DFT results

Q: What does r²SCAN+rVV10 give for CuMnBiSe3 [P2_1/m] (remark: not the ground state)?
A: The net magnetic moment μ is 0.83 Bohr magnetons per atom.

Task: estimate the WC result for CrZrTaC3(010) surface [Imm2] (6.7 Å thick).
Answer: net magnetic moment μ 0.31 Bohr magnetons per atom

Q: What does HSE06 give for BaTaRhO6 [P312]?
A: The net magnetic moment μ is 0.22 Bohr magnetons per atom.

Q: What does r2SCAN give for TmZnSn2 [P4/nmm]?
A: The net magnetic moment μ is 0.38 Bohr magnetons per atom.